DFT results

free-standing (100) slab of monoclinic (P21/c) HfO2 with 6 cation layers, adsorbate density 4 H2O/27 Å² on each face
functional: HSE06 on r2SCAN+rVV10 geometries
remark: the same calculation in r2SCAN+rVV10 missed its lab check
surface energy γ (mean of both faces, relative to the crystal and free H2O at 0 K): -0.6 J/m²
[E(slab + n H2O) − E(bare slab) − n E(H2O)]/n: -1.037 eV

isolated slab with 6 metal-atom layers built from bulk ferroelectric Pca21 Hf0.5Zr0.5O2 in the (001) orientation, spontaneous polarization along c, Hf and Zr on alternating atomic planes, positive surface decorated with F⁻ and negative surface with H⁺, each at 1 per 26 Å²
functional: HSE06 on r2SCAN+rVV10 geometries
remark: not checked against measurements
surface energy γ (mean of both faces, relative to the crystal and free HF at 0 K): 1.1 J/m²
energy above the monoclinic bulk (space group P21/c), with HF referenced to the free molecule at 0 K: 374.3 meV per cation
bulk energy difference ΔE, parent phase minus monoclinic (P21/c) phase: 67.1 meV per cation